Calculated properties

Zr5TiN6 (C2/m), (10-1) surface | r²SCAN | work function: 2.2 eV